Simulation summary

compound; space group; functional; theoretical band gap of a free layer [eV]
Tl2CdO2Cl4; C2/m; r2SCAN+rVV10; 2.06
tetragonal ThNI (thorium nitride iodide); P4/nmm, no. 129; r2SCAN+D4; 3.15